DFT results

DFT-PBEsol run on tetragonal Ta2Pt9Ni [P4/mmm, No. 123] finished: energy of formation = -0.5 eV per atom
PET-OMat-S (machine-learned potential) run on tetragonal AgAl3Bi2Se2 [P-4m2, No. 115] finished: energy of formation = -0.2 eV per atom
MS2 run on tetragonal MgAu2CoC [P4/mmm, No. 123] finished: energy of formation = 0.3 eV per atom
DFT (r2SCAN) run on orthorhombic ordered Hg0.75Zn0.25S0.5Se0.5 [Cmm2, No. 35] (remark: doubtful) finished: energy of formation = -0.4 eV per atom
SCAN+rVV10 run on AsS [Fm-3m] finished: energy of formation = 0.2 eV per atom [lab value: As4S4 (α, monoclinic, P21/c): formation enthalpy -146 kJ/mol (298.15 K)]
DFT (r2SCAN) run on rhombohedral Cd6ZnTe7 [R3m, No. 160] finished: energy of formation = -0.6 eV per atom
DFT-PBEsol run on monoclinic Ga5NPAs3 [Cm, No. 8] finished: energy of formation = -0.3 eV per atom
hybrid DFT (HSE06) run on HfGe3 [Cmcm] (remark: doubtful: it includes the strain energy of another functional's geometry) finished: energy of formation = -0.3 eV per atom
DFT (r2SCAN) run on trigonal LaCuSeSO8 [P3m1, No. 156] finished: energy of formation = -1.6 eV per atom
MACE-MPA-0 (machine-learned potential) run on Ba2BiPbS6 [P4/mmm] finished: energy of formation = -0.8 eV per atom
DFT-PBEsol run on Pb3MgSe4 [R-3m] finished: energy of formation = -0.7 eV per atom
DFT-PBEsol run on Ba2GaFe3O8 [P3] (remark: not the ground state) finished: energy of formation = -1.8 eV per atom
HSE06+D3(BJ) run on trigonal antimony selenobromide (SbSeBr) [P3m1, No. 156], P3m1 atomic arrangement with 25% mixed pairs (remark: doubtful: it includes the strain energy of another functional's geometry) finished: energy of formation = -0.3 eV per atom
PET-OMat-S (machine-learned potential) run on Cd3Al2P4 [C2/c] finished: energy of formation = -0.2 eV per atom
r2SCAN-L run on cubic HfCrRuAl [F-43m, No. 216] finished: energy of formation = -0.5 eV per atom
DFT (r2SCAN) run on monoclinic Sc2CuC2 [C2/m, No. 12] finished: energy of formation = -0.3 eV per atom
DFT (LDA) run on tetragonal KInSe2 [I-42d, No. 122] (remark: doubtful: it relaxed to a cell whose proportions differ from the given one's by over 8%) finished: energy of formation = -0.9 eV per atom
DFT-PBEsol run on tetragonal Ba2HfNbSe6 [P4/mmm, No. 123] finished: energy of formation = -1.4 eV per atom
DFT (LDA) run on Ni2Cu4Al [R3m] (remark: doubtful: it includes the strain energy of another functional's geometry) finished: energy of formation = 0.0 eV per atom
PET-MAD-S 1.6 (machine-learned potential) run on tetragonal Nb2Ga [I4/mmm, No. 139] finished: energy of formation = -0.2 eV per atom
hybrid DFT (HSE06) run on monoclinic La2Sc4As2S [Cm, No. 8] (remark: doubtful: it includes the strain energy of another functional's geometry) finished: energy of formation = -1.1 eV per atom
DFT (LDA) run on tetragonal ordered IrGa0.2Al0.8 [P4/mmm, No. 123] (remark: doubtful: it includes the strain energy of another functional's geometry) finished: energy of formation = -0.9 eV per atom
DFT (r2SCAN) run on trigonal ordered Sr0.5Ca0.5AuSi [P-3m1, No. 164] finished: energy of formation = -0.7 eV per atom
AM05 run on orthorhombic Sc3Cu [Cmcm, No. 63] (remark: doubtful: it includes the strain energy of another functional's geometry) finished: energy of formation = -0.1 eV per atom
hybrid DFT (HSE06) run on hexagonal Na3Ba3As2Bi [P-62m, No. 189] finished: energy of formation = -1.0 eV per atom
MACE-MPA-0 (machine-learned potential) run on orthorhombic ordered Ba0.25Ca0.75Se [Cmmm, No. 65] finished: energy of formation = -2.0 eV per atom
DFT-PBEsol run on triclinic LuSeO3F [P-1, No. 2] finished: energy of formation = -2.4 eV per atom
PET-MAD-S 1.6+D3(BJ) (machine-learned potential) run on monoclinic C14H12F4Br2N2 [P2_1/c, No. 14] finished: energy of formation = -0.3 eV per atom
DFT-PBEsol run on ZrIrAs [P4/nmm] finished: energy of formation = -0.5 eV per atom
hybrid DFT (HSE06) run on cubic MoAu3Te4 [P-43m, No. 215] (remark: doubtful: it includes the strain energy of another functional's geometry) finished: energy of formation = 0.0 eV per atom
DFT (r2SCAN) run on trigonal Ru2IrO6 [P-3m1, No. 164] finished: energy of formation = -0.8 eV per atom
PET-OMat-S (machine-learned potential) run on orthorhombic MnCr5 [Cmmm, No. 65] finished: energy of formation = 0.0 eV per atom